Task: estimate the DFT (PBEsol) result for a silver atom occupying a platinum lattice site (AgPt) in intermetallic Fe₂Co₂PtNi₇ in P4/mmm (1/4 substitution).
Answer: electronic density of states near the Fermi level (within about 0.4 eV) 1.094 states/eV per atom, spin polarisation near the Fermi level -42.60 %, total spin magnetic moment of the cell 52.02 Bohr magnetons and highest spin magnetic moment among all atomic sites 2.760 Bohr magnetons

Q: What does SCAN+rVV10 give for CrMo3Fe2 in Amm2 (remark: doubtful)?
A: The electronic density of states near the Fermi level (within about 0.4 eV) is 0.632 states/eV per atom, the spin polarisation near the Fermi level is 4.38 % and the highest spin magnetic moment among all atomic sites is 2.641 Bohr magnetons.

Q: What does PET-OMAD-S (machine-learned potential) give for intermetallic Sc₄AgIn₂Ga in R-3m?
A: The isotropic shear modulus μ (Hill approximation) is 19.82 GPa, the isotropic Young's modulus in the Voigt–Reuss–Hill (VRH) scheme is 54.71 GPa, the elastic stiffness constant C11 is 132.5 GPa, the elastic stiffness constant C12 is 57.21 GPa, the elastic stiffness constant C13 is 38.20 GPa and the elastic stiffness constant C33 is 152.3 GPa.

Task: estimate the DFT (PBEsol) result for the (001) surface plane of uranium bismuth telluride UBiTe in P4/nmm (8.9 Å thick layer).
Answer: average nearest-neighbor distance ⟨dNN⟩ 3.153 Å, slab thickness between the outermost nuclei 6.678 Å and minimum nearest-neighbour distance 3.075 Å

Task: estimate the TM result for Co substituting for Ir (site 2 of 2) in RuIr3 in I4/mmm (1 in 24) (remark: doubtful: it includes the strain energy of another functional's geometry).
Answer: substitutional energy 0.31 eV

Q: What does HSE12s give for the (10-11) surface plane of intermetallic Pt₂Ag₃ in R-3m (4.8 Å thick layer)?
A: The computed band gap Eg is 0.00 eV.

Task: estimate the HSE06 hybrid DFT result for a gallium atom occupying a gold lattice site (GaAu) in intermetallic Mg₂YAu₂ in I4/mmm (1/10 substitution).
Answer: electronic density of states near the Fermi level (within about 0.4 eV) 0.427 states/eV per atom

Q: What does PET-OMat-S (machine-learned potential) give for the scandium zirconium tin carbide ScZrSnC in P6₃mc?
A: The ΔHf is -0.78 eV atom⁻¹.

Task: estimate the rSCAN result for the (11-20) surface plane of wurtzite CuH (5.7 Å thick layer).
Answer: computed direct band gap 1.790 eV

Task: estimate the HSE12s result for the scandium telluride Sc₂Te in C2/m.
Answer: computed band gap Eg 0.00 eV

Task: estimate the HISS result for the (11-20) surface plane of Al₄PAsSb₂ in P3m1 (6.2 Å thick layer).
Answer: conduction band minimum below the vacuum level 4.30 eV

Task: estimate the HSE06 hybrid DFT result for the (010) surface plane of Ba₂Bi₂O₂Te₃ in C2/m (4.3 Å thick layer).
Answer: computed band gap Eg 2.49 eV

Q: What does HSE06 hybrid DFT give for Rh substituting for Ni in BaNiO3 in P63mc (1 in 6) (remark: doubtful)?
A: The computed max. energy gap near EF is 1.931 eV.

Q: What does r2SCAN+rVV10 give for a neutral H interstitial in TaMoS2Te2 in Pm (24-atom cell)?
A: The displacement d_max of the most displaced host atom is 0.069 Å.

Task: estimate the DFT (PBEsol) result for Mg3ZnV2O8 in R-3m.
Answer: highest spin magnetic moment among all atomic sites 0.959 Bohr magnetons and ΔH_mix relative to Mg₂VO₄ (Fd-3m) and Zn₂VO₄ (Fd-3m) -5.212 meV atom⁻¹

Q: What does r2SCAN+D3(BJ) give for an atomically thin sheet of titanium molybdenum selenide TiMoSe₄ in C2/m (layer count 1)?
A: The workfunction is 5.80 eV.

Task: estimate the r2SCAN meta-GGA result for a zinc atom occupying an aluminum lattice site (ZnAl) in ordered In₀.₆Al₀.₄P in C2/m (1/6 substitution).
Answer: electronic density of states near the Fermi level (within about 0.4 eV) 0.419 states/eV per atom

Task: estimate the HSE06 hybrid DFT result for intermetallic ZnPt₂₀Ag₁₅ in Cm.
Answer: electronic density of states near the Fermi level (within about 0.4 eV) 0.568 states/eV per atom

Task: estimate the HSE06 hybrid DFT result for the (100) surface plane of lanthanum gold arsenide LaAu₃As₂ in P-1 (8.4 Å thick layer).
Answer: computed band gap Eg 0.00 eV

Task: estimate the HISS result for V substituting for Zr in K2Li2ZrTe4 in C222 (1 in 4) (remark: doubtful: the step to a band edge, which was taken from another method's bands, may not hold here).
Answer: computed max. energy gap near EF 2.006 eV and computed energy gap between occupied and unoccupied states 2.006 eV

Task: estimate the r2SCAN meta-GGA result for a silver atom occupying a copper lattice site (AgCu) in stannite-type Cu₂ZnSnS₄ (1/10 substitution).
Answer: unit cell dimension a 5.424 Å, lattice constant c 10.93 Å, ⟨dNN⟩ (dopant site, 4-fold coordination) 2.505 Å and atomic volume change ΔΩ/Ω0 1.475 %

Q: What does SCAN+rVV10 give for a zinc atom occupying an aluminum lattice site (ZnAl) (site 4 of 4) in indium gallium aluminum phosphide In₂GaAl₄P₇ in Cm (1/8 substitution)?
A: The computed max. energy gap near EF is 1.666 eV and the computed energy gap between occupied and unoccupied states is 0.000 eV.

Task: estimate the HSE06 hybrid DFT result for a (100)-oriented slab of intermetallic Ta₆Nb (approximately 10 Å thick, {210} in cubic notation, with hafnium replacing the outermost tantalum).
Answer: electronic density of states near the Fermi level (within about 0.2 eV) 1.129 states/eV per atom

Task: estimate the DFT (PBEsol) result for a phosphorus atom occupying a selenium lattice site (PSe) in neptunium selenide Np₃Se₄ in I-43d (doped with 12.5% phosphorus).
Answer: electronic density of states near the Fermi level (within about 0.4 eV) 2.504 states/eV per atom, spin polarisation near the Fermi level 96.10 %, total spin magnetic moment of the cell 24.98 Bohr magnetons and highest spin magnetic moment among all atomic sites 3.651 Bohr magnetons

Task: estimate the PET-OMat-S (machine-learned potential) result for the (101) surface plane of titanium vanadium germanide Ti₂VGe₂ in P4/mbm (10.8 Å thick layer).
Answer: surface formation energy 2.00 J m⁻²

Q: What does HSE06 hybrid DFT give for the (100) surface plane of tin telluride Sn₂Te₅ in C2/m (11.7 Å thick layer)?
A: The conduction band minimum below the vacuum level is 3.63 eV.

Task: estimate the HSE06 hybrid DFT result for a neutral gold vacancy defect (VAu) in barium gold zinc phosphide Ba₃Au₂Zn₂P₄ in P-3m1 (33-atom host supercell).
Answer: electronic density of states near the Fermi level (within about 0.4 eV) 0.078 states/eV per atom

Task: estimate the r2SCAN meta-GGA result for Zr6RuSe2 in P-62m.
Answer: bulk elastic modulus 126 GPa

Q: What does HSE06 hybrid DFT give for the cadmium mercury zinc telluride Cd₄HgZnTe₆ in R3?
A: The computed max. energy gap near EF is 1.260 eV and the computed energy gap between occupied and unoccupied states is 1.260 eV.

Task: estimate the DFT (PBEsol) result for ordered Ga₀.₈Al₀.₂Sb in I-4.
Answer: unit cell dimension a 9.677 Å, lattice constant c 6.120 Å, crystal density 5.301 g/cm³, average nearest-neighbor distance ⟨dNN⟩ 2.648 Å and minimum nearest-neighbour distance 2.646 Å

Task: estimate the DFT-LDA result for a (001)-oriented slab of intermetallic Ta₂W (~10 Å thick, outermost Ta replaced by Nb).
Answer: electronic density of states near the Fermi level (within about 0.2 eV) 1.176 states/eV per atom

Task: estimate the WC result for the zinc selenide ZnSe in Pmmn.
Answer: computed band gap Eg 1.14 eV
Experiment gives ZnSe (sphalerite, F-43m) a band gap of 2.58 eV (at Γ).